abstraction TaF5(g) + GeH3(g) → TaF4(g) + GeH3F(g) | transition-state theory with Eckart tunneling on PW6B95-D3(BJ)//ωB97X-D3(BJ) (remark: not checked against measurements; strong spin-orbit coupling is left out) | log10 of the bimolecular rate constant in cm³/(molecule·s) at 100 °C (high-pressure limit) -17.9 | log10 of the bimolecular rate constant in cm³/(molecule·s) at 200 °C (high-pressure limit) -16.9 | log10 of the bimolecular rate constant in cm³/(molecule·s) at 300 °C (high-pressure limit) -16.2 | log10 of the bimolecular rate constant in cm³/(molecule·s) at 400 °C (high-pressure limit) -15.8
alpha-Al2O3 (R-3c, no. 167), interstitial tantalum (Ta_i), +2 charge state, S = 1/2, near-Ci symmetry | HSE06 (remark: this charge is never the stable one) | summed spin population Σρ(Al) 0.05 electrons | summed spin population Σρ(O) 0.28 electrons | summed spin population Σρ(Ta) 0.68 electrons
InGaZnO4 (amorphous, quench rate = 3 K/ps), nearest metal to an H on metal at interstitial H (charge -1) | r2SCAN (remark: such values missed their lab check; a learned potential made the glass; some sites include a lasting rearrangement of the glass; most sites probably have a lower form) | mean absolute ⁶⁷Zn quadrupolar coupling constant C_Q over 16 sites where that atom is Zn 19.9 MHz | lowest absolute value of C_Q(⁶⁷Zn) across 16 Zn-occupied sites 5.9 MHz | largest absolute ⁶⁷Zn quadrupole coupling constant C_Q among 16 sites occupied by Zn 36.1 MHz | ⁶⁷Zn NQCC (C_Q) magnitude scatter (1σ, N = 16 Zn sites) 9.9 MHz | average of abs(C_Q) for zinc-67 over the 6 sites where it is bound to 4 O and 1 H 20.2 MHz
bare Cu2O(111), reaction InMe3 → InMe2* + Me* (dissociative adsorption), 1.24 nm² cell | HSE06-D3(BJ)//r2SCAN+rVV10 (remark: the reference surface relaxed to a lower form; the surface rearranged as it relaxed) | calculated band gap of the thin slab before the reaction step (surface states included) 2.02 eV | highest occupied level of the slab relative to the vacuum level before the reaction -5.67 eV | slab ε_LUMO referenced to the vacuum level (before reaction) -3.65 eV | calculated electronic gap of the thin slab model with its surface states in the TS structure 2.08 eV | calculated HOMO–LUMO gap of the thin slab with adsorbed reaction products (including surface states) 1.95 eV
post-reaction complex of the ligand exchange RuHF4 + BH3 → RuH2F3 + BH2F in the gas phase, spin quartet | ωB97X-D3(BJ) | entropy relative to the separated reactants at 298 K and 1 bar -145.4 J/(mol K) | bond length d_F–B of the additional bond between the two reacting species 1.54 Å | F-B Mayer bond order (extra bond between the reactants) 0.64 | net charge of the first reactant fragment from Hirshfeld population analysis 0.06 e | excess of spin-up over spin-down electrons on the first reactant's atoms 2.74
Mo (Im-3m, no. 229), substitutional-interstitial Ta-C pair (Ta on the Mo site), 3.53 Å pair in a 108-site cell, 2 host atoms common to both first shells, C–Mo coordination number 6 | r2SCAN | change in relaxation volume upon pair formation 0.0 Å3 | maximum host-atom displacement 0.37 Å | QTAIM atomic charge q(Ta) 0.61 e | minimum Ta-Mo distance 2.75 Å | off-center displacement of Ta 0.02 Å | QTAIM atomic charge q(C) -1.49 e
polar orthorhombic (Pca21) Hf0.5Zr0.5O2 with Sc on 12.5% of the cation sites and compensating vacancies on 3.12% of the O sites, (001) film at 0% biaxial strain, one quasi-random Hf14Zr14Sc4O62 cell | r2SCAN+rVV10 | mean polar shift of the anions from ideal fluorite positions 0.222 Å
LaAlO3 (amorphous), reaction Al-O + CH3OH → Al-OCH3 + H-O of one molecule with one Al-O bond, for one 1.81 Å bond taken as typical, with O (coordinated to 2 Al and 2 La, at 94°, 97° and 158° to the bond) displaced from the attacked Al (4-fold coordinated by O) | r2SCAN+rVV10 (remark: not checked against measurements; a learned potential made the glass; other bonds change too; the search is unsure in glasses with a metal) | encounter complex energy relative to the infinitely separated molecule and glass 1.86 eV
ferroelectric orthorhombic HfO2, oxygen self-interstitial (O_i), net spin moment: 1 μB for charge +1, 0 μB for charge 0 | HSE06 (remark: one charge is never the lowest (negative U)) | trap level E_t − E_v (+1/0) 0.79 eV | trap depth E_c − E_t (+1/0) 5.30 eV
gaseous SiOBr2, name: dibromooxosilicon | binary-encounter-Bethe (BEB) theory on G0W0 levels//ωB97X-D3(BJ) (remark: not checked against measurements) | total ionization cross section at an incident electron energy of 12 eV 0.116 Å² | total ionization cross section at an incident electron energy of 15 eV 1.68 Å² | total ionization cross section at an incident electron energy of 20 eV 4.67 Å² | total ionization cross section at an incident electron energy of 30 eV 8.54 Å² | total ionization cross section at an incident electron energy of 50 eV 11.6 Å² | total ionization cross section at an incident electron energy of 70 eV 12.1 Å²
clean (110)-oriented GaAs surface, F atom (bonded to As of the surface) of reacted ClF3 (split into Cl (on As), F (on As) and 2 × F (on Ga)), at a coverage of 0.74/nm² | r2SCAN ΔSCF on r2SCAN+rVV10 geometries (remark: not checked against measurements; other products may be lower) | F 1s chemical shift referenced to gas-phase ClF3, mean of 3 F bonded to Cl -3.99 eV | initial-state contribution to the F 1s core-level shift relative to F bonded to Cl in gaseous ClF3, a mean over 3 such atoms -2.14 eV | core-hole screening (final-state) term of the F 1s shift relative to F bonded to Cl in gaseous ClF3, a 3-atom average -1.85 eV
bilayer of PtSSe (Se-Pt-S from the bottom) on SnS2 in AbC AcB stacking, stacking order: bottom → top, anions: uppercase, in-plane lattices: strained to match | optB86b-vdW (remark: not checked against measurements; sensitive to the choice of valence shells) | vertical distance between the nearest atomic planes of adjacent layers 2.985 Å
ordered Mg0.125Zn0.875Se (F-43m, no. 216), magnesium-site arsenic (As_Mg), alloy with an ordered atomic arrangement | DD-RSH-CAM | closest arsenic–selenium distance, charge state +3 2.36 Å | off-center displacement of As (charge state +3) 0.01 Å | closest arsenic–selenium distance, charge state +2 2.46 Å | off-center displacement of As (charge state +2) 0.01 Å | closest arsenic–selenium distance, charge state +1 2.52 Å | off-center displacement of As (charge state +1) 0.07 Å
OH⁻-mediated Ge–Si bond scission in the SiGe model cluster GeH(SiH3)F-SiH3 in water, extra explicit waters: 3, etchant: 1 M, mechanism: associative | PBE0-D3(BJ)/SMD//B3LYP-D4 (remark: this method missed its lab check) | Gibbs free energy of TS2 (Ge–Si bond cleavage) relative to the separated reactants at 25 °C 102.2 kJ mol⁻¹ | G_rel of intermediate 2 after bond scission and attachment of a new group to the center (25 °C, reference: separated reactants) 81.3 kJ mol⁻¹ | Gibbs free energy change at 25 °C from the isolated reactants to the third transition state (transfer of hydrogen) 83.1 kJ mol⁻¹
pristine Al(111) after an uptake of 3.6 O atoms nm⁻², recoil ejection of AlO from the surface, AlO kicked as a unit along the outward surface normal, shared ligands included, bound by 6 Al-Al, 1 Al-O and 2 O-Al bonds, Al 0.61 Å below the topmost atom, 0.83 nm² supercell, T = 0 K, one 12.33 eV recoil trajectory | r2SCAN molecular dynamics | normal kinetic energy of AlO at 63.91 fs 3.25 eV | normal kinetic energy of AlO at 77.68 fs 2.45 eV | normal kinetic energy of AlO at 93.59 fs 1.84 eV | normal kinetic energy of AlO at 112.84 fs 1.47 eV | normal kinetic energy of AlO at 133.06 fs 1.31 eV | normal kinetic energy of AlO at 152.97 fs 1.19 eV
O vacancy near the interface of amorphous HfO2 on single-layer WSe2, 2.5 Å from interface 1 in a-HfO2, coordinated by 3 Hf | HSE06+D3(BJ) (remark: one site in one model; the defect moves or rebonds away from this site) | integrated spin density in charge state +2 0.00 μ_B | shortest Hf-Hf distance across the vacancy in charge state +2 3.34 Å
amorphous GaZnO_x (Ga/Zn = 1/5), O atom (bonded to 1 Ga and 3 Zn; 3.96 Å from the defect) at an O vacancy (charge 0; the missing O was bonded to 1 Ga and 3 Zn; nearest metals Ga at 1.6 Å, Zn at 1.7 Å, Zn at 2.6 Å, Zn at 2.8 Å and Ga at 3.2 Å) | r2SCAN (remark: such values missed their lab check; a learned potential made the glass) | ¹⁷O quadrupole coupling constant (C_Q) -2.56 MHz | η (EFG) 0.10
FeSi-type RuSi, interstitial argon (Ar_i) | r2SCAN with HSE06 band edges (remark: a lower state may be missing; the carriers may be the host's own; a further charge may be stable; this method missed its lab check) | highest thermodynamically stable charge state 2 e | lowest value of q among the stable charge states 0.00 e
intermediate of hydrolytic Si-O bond cleavage by water in Si(OH)2F-OSiH3 (SiO2 cluster) in aqueous solution, no further explicit waters, etchant at 1 mol/L, associative path; at this point: adduct | B3LYP-D4/C-PCM | Si–O(leaving group) distance 1.640 Å
gas-phase dissociative ionization e⁻ + ScCp2(SiH3) → ScCp(SiH3)⁺ + Cp + 2 e⁻ | r2SCAN-D4//ωB97X-D3(BJ) (remark: not checked against measurements) | thermodynamic energy threshold E_thr at 0 K 10.32 eV
hydroxylated hexagonal La2O3(0001) surface with 10.0 OH/nm², reaction O-H* + O-AlMe(OiPr)* → (O)2Al(OiPr)* + CH4 (later ligand exchange; following O-H* + AlMe2(OiPr) → O-AlMe(OiPr)* + CH4; the grafted Al is bonded to one O and one OH of the surface), A = 1.20 nm² per surface cell | HSE06-D3(BJ)//r2SCAN+rVV10 (remark: not checked against measurements; may be largely strain) | ΔE to the non-interacting products (reaction energy) 0.06 eV | pre-desorption reaction energy (to adsorbed products) -0.18 eV | energy required to desorb the gaseous product 0.23 eV
the gas-phase protolysis InCp + HBr → InBr + CpH | transition-state theory with Eckart tunneling on CCSD(T)//ωB97X-D3(BJ) (remark: the same calculation in ωB97M-V missed its lab check on rates; its basis overbinds saddles with such heavy atoms, so the barrier is probably too low) | log10 of the bimolecular rate constant in cm³/(molecule·s) at 100 °C (high-pressure limit) -18.2 | log10 of the bimolecular rate constant in cm³/(molecule·s) at 200 °C (high-pressure limit) -17.1 | log10 of the bimolecular rate constant in cm³/(molecule·s) at 300 °C (high-pressure limit) -16.3 | log10 of the bimolecular rate constant in cm³/(molecule·s) at 400 °C (high-pressure limit) -15.7
adsorbed RhH(PF3)4 on Rh(111) with preadsorbed PF3 at 1.9 per nm², in-plane cell area 1.57 nm² | r2SCAN+rVV10//rev-vdW-DF2 (remark: the same calculation in rev-vdW-DF2 missed its lab check on clean surfaces; the slab's lower magnetic state isn't used) | ΔE_ads (negative for stable adsorption) -3.02 eV
the reaction Ti(N(CH3)2)3Cp(g) + 25/8 SiH2I2(g) → TiSi(s) + SiI4(g) + 3 CH3NCH2(g) + 5/2 C2H4(g) + 9/8 SiI2(g) + 17/8 H2(g) | r2SCAN+rVV10//rev-vdW-DF2 (remark: this method missed its lab check, putting depositions too far uphill) | electronic contribution to the reaction energy 6.35 eV | free energy of reaction, ΔG_r, at 200 °C and a partial pressure of 1 bar for each gas 2.10 eV | free energy of reaction, ΔG_r, at 300 °C and a partial pressure of 1 bar for each gas 1.28 eV | free energy of reaction, ΔG_r, at 400 °C and a partial pressure of 1 bar for each gas 0.47 eV
regular Si-Si bond with added 2 H near the interface of SiO2 on relaxed Si0.5Ge0.5(001), at a depth of 0.7 Å in the Si0.5Ge0.5 from interface 2 | HISS (remark: one site in one model; shallow levels aren't counted) | lowest-energy charge state over the entire Si0.5Ge0.5 bandgap 0.00 e
reaction Al(CH3)3* → Al(CH3)2* + CH3* on the Al/Ir termination of IrAl(110) precovered by PF3 at 2.9 per nm², in-plane cell area 1.02 nm² | optB88-vdW//rev-vdW-DF2 (remark: the same calculation in rev-vdW-DF2 missed its lab check on clean surfaces' barriers; a bond is so stretched that an adsorbate may be little more than its pieces; no saddle, as the path falls straight to the products) | maximum energy along the proposed path relative to the separately adsorbed products 0.69 eV
MoC (P-6m2), Ir on C's site | RPBE on r2SCAN geometries (remark: not checked against measurements; may not be converged with the cell's size) | Ir impurity formation energy, referenced to bulk Ir and diamond 6.56 eV
initially bare Si(111), with adatoms and rest atoms (2×2), after adsorbing 10.4 Br per nm², 1.53 nm² cell | HSE06//r2SCAN+rVV10 (remark: a rebuilt layer, which a real surface needn't reach; r2SCAN+rVV10 missed its lab check on level shifts) | E_v of the slab's upper half relative to E_vac -6.17 eV | vacuum-referenced CBM projected on the upper half of the slab -4.59 eV
amorphous InZnO_x (In/Zn = 5/1), O atom (bonded to 4 In; 3.76 Å from the defect) at interstitial H (charge +1; as a hydroxyl; nearest metals Zn at 2.5 Å, In at 2.6 Å, In at 2.7 Å, In at 2.9 Å and In at 3.1 Å) | LAK on r2SCAN geometries (remark: such values missed their lab check; a learned potential made the glass) | ¹⁷O quadrupole coupling constant (C_Q) -2.01 MHz
the gas-phase ligand exchange TiCpCl3 + AlH3 → TiHCl3 + AlH2Cp | ωB97X-D3(BJ) | bond length r(Ti–C) (reactant 1, reacting bond) 2.32 Å | BO_Mayer(Ti–C) of the reacting bond in reactant 1 2.13 | Hirshfeld charge of Ti in the first reactant 0.35 e | Al–H interatomic distance for the bond undergoing reaction in the second reactant 1.59 Å | Al–H Mayer bond order in the second reactant (reacting bond) 0.95 | Hirshfeld charge on Al in the second reactant 0.49 e
the aqueous conversion of [Ta(C5H8NO4)(OH)4(H2O)] (octahedral, singlet, ligand bound by 1 carboxyl O, protonated at amine N) to [Ta(C5H8NO4)(OH)4] (octahedral, singlet, ligand bound by 2 carboxyl O, protonated at amine N), balanced by liquid water; ligand, in any protonation state: L-glutamate | LC-ωPBE-D3(BJ)/SMD//B3LYP-D4 with no outer waters (remark: not checked against measurements) | ΔG° at 25 °C -19.5 kJ mol⁻¹
bare Si0.5Ge0.5(100), with buckled dimers (p(2×2)), C atom (in C5MoO5; bonded to O and Mo; one of 5 alike) of reacted Mo(CO)6 (split into C5MoO5 (on Ge and Si) and CO (on Si)), coverage 0.82 per nm² | r2SCAN+rVV10 (remark: one random arrangement of the alloy; other products may be lower) | C–O bond length 1.14 Å | C–Mo bond length 2.06 Å | z coordinate relative to the highest non-hydrogen atom of the slab without adsorbate 2.3 Å